Hf2Ge3Te (space group Cmcm)
functional: r²SCAN
volumetric mass density: 9.34 g cm⁻³
cohesive energy: 5.06 eV/atom
DOS(E_F): 0.19 per eV per atom

LiBeAlO3 (space group P63mc)
functional: r²SCAN
calculated direct band gap: 7.88 eV

CsGaF4 (space group P4/mmm)
functional: r²SCAN
ΔE_f: -3.02 eV/atom

LaNi2Si2 (space group I4/mmm)
functional: r2SCAN+rVV10
V/N: 16.1 Å^3/atom

dilute solid solution of hafnium in rhodium held at 800 °C and −0.8 GPa
functional: PBEsol barriers and modes in the five-frequency model
remark: positive pressure is hydrostatic tension
log10 solute diff. coeff. (cm2/s): -19.93

K3CuO2 (space group I4/mmm)
functional: r2SCAN+rVV10
V/N: 20.7 Å^3/atom

Ca2DySi3 (space group Cmcm)
functional: r²SCAN
formation energy with respect to competing phases: 7 meV atom⁻¹
DOS(E_F): 0.28 per eV per atom

C11H9O10 (space group P-3)
functional: PBE0
V/N: 13.6 Å^3/atom